First-principles data

Compound	Space group	System	Functional	Formation energy [eV per atom]	observed
Si₂Se	P2/c, #13	-	r²SCAN+rVV10	-0.14	-
pyrochlore In₂Mn₂O₇	-	-	r²SCAN+U	-1.91	-
TiMgBi₂O₆	R3, #146	-	r²SCAN+rVV10	-2.33	-
Al₂SeS₂	Cc, #9	-	r2SCAN	-1.16	-
CuPd₂Li	P4/mmm, #123	-	r2SCAN	-0.30	-
GaHgLa	P6₃mc, #186	-	r2SCAN	-0.69	-
AgMn₆GeN₂	P4/mmm, #123	-	r2SCAN	-0.36	-
RhYSb	Pnma, #62	nonmagnetic calculation	r2SCAN	-1.12	-
Mo₂TiC₂	C2/c, #15	-	r2SCAN	-0.41	-
Ga₁₅Cu₃₂Sc₁₆Sb	Im3̄m, #229	nonmagnetic calculation	r2SCAN	-0.40	-
Y₅Se₂	C2/c, #15	-	LDA	-1.00	-
MgHg2Te3	Cc	-	r²SCAN+rVV10	-0.44	-
Al₂HfGe	I4̄m2, #119	-	r²SCAN+rVV10	-0.36	-
Cd₁₁VC₁₂N₂₄	C2/m, #12	-	B3LYP	0.04	-
Cd₇Hg₁₆Mg₈PbS₃₂	I4̄2m, #121	-	HSEsol	-0.69	-
Sn₂MgSr₂Li	P2₁/c, #14	-	r2SCAN	-0.64	-
Nb₁₆SnSr₇O₃₂	Cm, #8	-	r²SCANh	-2.82	-
CaCu3Ga2Sb2O12	Pn-3	-	r2SCAN	-1.65	-
FeHf₂Si₂	C2/m, #12	-	r²SCAN+rVV10	-0.77	-
Fe₃Th₂B₆	Cmmm, #65	nonmagnetic calculation	r2SCAN	-0.33	-
InSbO₃	Pna2₁, #33	-	r2SCAN	-1.53	-
UGdTe₆	Amm2, #38	-	r²SCAN+rVV10	-0.96	-
AuCdRbS₂	Pcca, #54	-	r2SCAN	-0.85	-
Zr₄MgN₅	C2/m, #12	-	r2SCAN	-1.81	-
NiGe	P213	-	r2SCAN	-0.08	-
SnCu₆₃	Fm3̄m, #225	-	r2SCAN	0.01	-
Al₂CaTe₄	P4/nbm, #125	-	HSEsol	-0.93	-
TiTaAl6	P4/mmm	-	r2SCAN	-0.40	-
1T-TiS₂	-	-	optB86b-vdW	-1.40	formation enthalpy -407.1 kJ/mol (A (low-temperature solid), 298 K)
Pd₂₁Ge₈	I4₁/a, #88	-	r2SCAN	-0.47	-
Ga₈Sr₈O₁₉	Cm, #8	-	HSE06	-2.34	-
MgAlO(PO4)	Pnnm	-	r2SCAN	-2.85	MgAlO(PO4) (phase not stated): formation enthalpy -3.116 eV/atom